Task: estimate the HISS result for the (110) facet of MoRu<sub>2</sub>Ni<sub>2</sub> (I4mm) (5.5 Å thin film).
Answer: calculated band-gap energy 0.00 eV

Task: estimate the r²SCAN result for CaZrMn4Si4 (P4/mmm).
Answer: DOS within ~0.4 eV of E<sub>F</sub> 0.466 states/eV per atom and maximum spin magnetic moment on a single atom 2.482 Bohr magnetons

Q: What does MACE-MPA-0 (machine-learned potential) give for Lu<sub>6</sub>IrTe<sub>2</sub> (P-62m) (remark: doubtful: the cell is unstable against strain in DFT)?
A: The bulk modulus is 76 GPa.

Q: What does r²SCAN give for a neutral Pt-on-Fe antisite defect (next to 4 Co and 10 Fe) in Fe<sub>9</sub>Co<sub>2</sub>Pt (P4/mmm) (24-site supercell)?
A: The largest displacement magnitude among host-lattice atoms is 0.058 Å.

Task: estimate the TASK result for the (11-20) surface of CdS (R3m) (6.2 Å film).
Answer: electron affinity χ 2.89 eV
As measured, CdS (P63mc) has an electron affinity of 4.5 eV (n-type).

Task: estimate the r2SCAN+D3(BJ) result for the (100) surface of Zn3SSeTe (Imm2) (8.1 Å film).
Answer: electron affinity χ 3.48 eV

Task: estimate the GGA-PBEsol result for Rb<sub>2</sub>Se<sub>5</sub> (C2/m).
Answer: lowest Γ-point phonon frequency excluding acoustic modes (imaginary reported as negative) 41.10 cm⁻¹

Q: What does GGA-PBEsol give for ScPdAuAg (I-4m2)?
A: The DOS within ~0.2 eV of E<sub>F</sub> is 0.374 states/eV per atom, the mean Fermi speed is 5.232 10⁵ m/s, the polycrystalline shear modulus in the Voigt-Reuss-Hill approximation is 56.85 GPa, the modulus of elasticity (Hill average) is 150.8 GPa, the elastic modulus C<sub>11</sub> is 186.2 GPa and the elastic modulus C<sub>12</sub> is 124.0 GPa.

Q: What does GGA-PBEsol give for a substitutional Pd impurity at the Au site in Ba<sub>2</sub>AuCu (Pmc2<sub>1</sub>) (1 out of 8)?
A: The DOS within ~0.4 eV of E<sub>F</sub> is 0.658 states/eV per atom.

Task: estimate the HSE result for the (10-10) facet of TiV<sub>2</sub> (P6<sub>3</sub>/mmc) (8.7 Å thin film) (remark: doubtful: it includes the strain energy of another functional's geometry).
Answer: E<sub>surf</sub> 1.98 J/m²

Q: What does HSE give for MgZn<sub>5</sub>S<sub>3</sub>Se<sub>3</sub> (Cm)?
A: The lattice parameter a is 14.65 Å, the unit cell dimension b is 3.960 Å and the unit-cell parameter c is 9.438 Å.

Q: What does SCAN+rVV10 give for the (110) surface of BaCaZn (C2/m) (8.5 Å film)?
A: The DOS within ~0.2 eV of E<sub>F</sub> is 0.930 states/eV per atom.

Task: estimate the GGA-PBEsol result for V<sub>5</sub>CoPt<sub>4</sub> (P4/mmm).
Answer: DOS within ~0.2 eV of E<sub>F</sub> 0.852 states/eV per atom, polycrystalline shear modulus in the Voigt-Reuss-Hill approximation 142.5 GPa, modulus of elasticity (Hill average) 362.8 GPa, elastic modulus C<sub>11</sub> 552.0 GPa, elastic modulus C<sub>12</sub> 91.90 GPa and elastic modulus C<sub>13</sub> 166.0 GPa

Q: What does SevenNet-l3i5 (machine-learned potential) give for the neutral Au vacancy in PdAu<sub>2</sub>Zn<sub>2</sub> (R-3m) (35-atom host supercell, chemical potentials taken from the elemental phases)?
A: The energy of formation is 0.38 eV.

Task: estimate the HSE result for Ge<sub>5</sub>Si<sub>4</sub>C (R3m) (remark: doubtful: it includes the strain energy of another functional's geometry).
Answer: formation energy from the elements 0.30 eV atom⁻¹

Q: What does LDA give for an isolated sheet of alpha-magnesium dichloride (R-3m) (1 layer thick)?
A: The cleaving energy is 0.17 J/m².

Q: What does r²SCAN give for a substitutional Cd impurity at the Al site in YAlGe (I4/mmm) (1 out of 10)?
A: The substitutional energy is 0.29 eV.

Q: What does MACE-MPA-0 (machine-learned potential) give for BaSr<sub>4</sub>Ca<sub>8</sub> (C2/m)?
A: The polycrystalline shear modulus in the Voigt-Reuss-Hill approximation is 5.95 GPa, the modulus of elasticity (Hill average) is 15.68 GPa, the Poisson's ratio ν<sub>H</sub> in the Hill approximation is 0.318, the polycrystalline longitudinal sound velocity is 3.205 km s⁻¹, the S-wave velocity of the polycrystalline material is 1.655 km s⁻¹ and the Debye temperature from elastic wave velocities is 152.2 K.

Task: estimate the HSE result for the (010) surface of orthorhombic InGaAl3P5 (indium gallium aluminum phosphide) (Imm2) (7.8 Å film).
Answer: E<sub>surf</sub> 0.88 J/m²

Task: estimate the HSE result for the neutral Cu vacancy in CuAu<sub>2</sub>Te<sub>4</sub> (C2/m) (28-site supercell).
Answer: DOS within ~0.4 eV of E<sub>F</sub> 0.430 states/eV per atom

Task: estimate the HSE result for the (001) surface of ZrPtPd2 (Cmcm) (4.6 Å film).
Answer: vacuum work function 4.80 eV

Task: estimate the HSE result for the (110) facet of Ti<sub>2</sub>V<sub>2</sub>Mn (I4/mmm) (8.5 Å thin film).
Answer: calculated band-gap energy 0.00 eV

Task: estimate the OFR2 result for a substitutional Ag impurity at the vanadium site in C15 Laves phase TaV<sub>2</sub> (1 out of 16) (remark: doubtful: it includes the strain energy of another functional's geometry).
Answer: substitutional energy 0.65 eV

Q: What does GGA-PBEsol give for a substitutional Al impurity at the Fe site in Fe<sub>2</sub>PtNi (I4/mmm) (1 out of 16)?
A: The DOS within ~0.4 eV of E<sub>F</sub> is 0.788 states/eV per atom, the DOS spin polarization near E<sub>F</sub> is -25.22 % and the maximum spin magnetic moment on a single atom is 2.712 Bohr magnetons.

Q: What does r²SCAN give for the (100) facet of Ni<sub>4</sub>ZnAl (C2/m) (7.6 Å thin film)?
A: The vacuum work function is 4.64 eV.

Q: What does r2SCAN+D4 give for a neutral Te-on-Se antisite defect (site 3 of 3) in Mg<sub>2</sub>Zn<sub>4</sub>Se<sub>3</sub>Te<sub>3</sub> (Cm) (36-atom host supercell, chemical potentials taken from the elemental phases)?
A: The energy of formation is 0.63 eV.

Q: What does LDA give for ZrSe<sub>2</sub>Br<sub>2</sub> (P-1) (remark: doubtful)?
A: The conduction-band effective mass is 1.88 m0.

Q: What does rev-vdW-DF2 give for ordered W<sub>0.5</sub>Mo<sub>0.5</sub>Pt<sub>2</sub> (P4/mmm) (remark: doubtful: it includes the strain energy of another functional's geometry)?
A: The formation energy from the elements is -0.34 eV atom⁻¹.

Q: What does GGA-PBEsol give for the (11-20) facet of Co<sub>3</sub>NiCu<sub>3</sub> (R3m) (4.9 Å thin film)?
A: The vacuum work function is 4.54 eV.

Q: What does r²SCAN give for Sb substituting for Se (next to 1 In and 3 Zn) in Zn3InAlSe6 (R3) (1 in 18)?
A: The lattice parameter a is 6.960 Å, the unit-cell parameter c is 19.85 Å, the ⟨d<sub>NN</sub>⟩ (dopant site, 4-fold coordination) is 2.653 Å and the change in average atomic volume is 1.747 %.

Q: What does HSE give for the neutral Co vacancy in RhCo<sub>2</sub>Al<sub>4</sub> (R-3m) (28-atom host supercell, chemical potentials taken from the elemental phases) (remark: doubtful: it includes the strain energy of another functional's geometry)?
A: The energy of formation is -0.15 eV.

Task: estimate the HSE result for the (010) facet of CaNb<sub>2</sub>O<sub>6</sub> (calcium metaniobate) (C2/m) (7.6 Å thin film).
Answer: mean NN distance 1.884 Å, height difference between the highest and lowest nuclei in the film 6.150 Å and smallest interatomic separation 1.753 Å